Calculated properties

At the DFT (PBEsol) level, NbWCN in Pm, #6 (-1.5% biaxial strain in the (001) plane, other dimensions held) shows a density of states within about 0.2 eV of the Fermi level of 0.281 states/eV per atom.
At the DFT (PBEsol) level, Fe₄CoSi₂ in R-3m, #166 shows a formation energy of -0.4 eV/atom.
According to HSE06+D3(BJ), TaNbTe in P4mm has a lowest optical phonon at the zone centre (negative if imaginary) of 45.89 cm⁻¹.
According to MACE-MPA-0 (machine-learned potential), Cd₇Sn₂ in P-31m, #162 has a volume of 24 Å³/atom.
At the DFT (r2SCAN) level, PbSnZnSe₃ in I4mm, #107 shows a volume of 26 Å³/atom.
According to r2SCAN+D4, Sb2OS2 in C2/m (remark: doubtful: it includes the strain energy of another functional's geometry) has a formation energy of -0.7 eV/atom.
According to SevenNet-0 (machine-learned potential), InSnO₃ in P-31m, #162 has a shear modulus (Hill average) of 18.56 GPa, a Young's modulus (Hill average) of 50.86 GPa, an elastic constant C11 of 131.1 GPa, an elastic constant C12 of 53.96 GPa, an elastic constant C13 of 37.97 GPa and an elastic constant C33 of 84.57 GPa.
At the r2SCAN+D3(BJ)-ATM level, ordered YAgSe₀.₇₅S₀.₂₅Te in Pm, #6 (remark: doubtful) shows an electron effective mass of 0.59 m_e.